amorphous InGaZnO4 of low density (5.53 g/cm³), O atom (bonded to 1 In, 1 Ga and 1 Zn; 3.18 Å from the defect) at an O vacancy holding two H (charge 0; as two H on metals; the missing O was bonded to 3 In and 1 Ga; nearest metals Ga at 1.9 Å, In at 2.3 Å, In at 2.4 Å, In at 2.8 Å and Zn at 3.3 Å)
functional: HSE06 on r2SCAN geometries
remark: such values missed their lab check; a learned potential made the glass; includes a lasting rearrangement of the glass
quadrupole coupling C_Q of ¹⁷O: 4.36 MHz